| formula | space group | functional | result |
|---|---|---|---|
| Ta2V3Co | R-3m | DFT (r2SCAN) | d_NN(V–Co) 2.48 Å; nearest-neighbour spacing d(V–V) 2.48 Å; d_NN(Ta–V) 2.89 Å |
| CoAl2Br8 | C2/m | r2SCAN+U+rVV10 | d_NN(Al–Br) 2.26 Å; d_NN(Co–Br) 2.59 Å |
| O5RbSbSr2 | Immm | DFT (r2SCAN) | d_NN(Sb–O) 1.99 Å; d_NN(Sr–O) 2.44 Å; d_NN(Rb–O) 3.08 Å |
| Y2AuSe | Cmcm | DFT (r2SCAN) | d_NN(Y–Se) 2.91 Å; d_NN(Y–Au) 2.95 Å |
| Sr2Cu6Sb5 | I4/mmm | DFT (r2SCAN) | d_NN(Cu–Sb) 2.61 Å; d_NN(Sr–Sb) 3.48 Å |
| C4H5O4NS | P-1 | r2SCAN+rVV10 | d_NN(H–N) 1.05 Å; d_NN(C–H) 1.08 Å; d_NN(C–O) 1.23 Å; nearest-neighbour spacing d(C–C) 1.35 Å; d_NN(O–S) 1.42 Å |
| BaIr2SbSn | P21/m | DFT (r2SCAN) | d_NN(Ir–Sb) 2.65 Å; d_NN(Ir–Sn) 2.70 Å; d_NN(Ba–Ir) 3.22 Å |
| BaRhH3 | C2221 | DFT (r2SCAN) | d_NN(Rh–H) 1.62 Å; d_NN(Ba–H) 2.70 Å |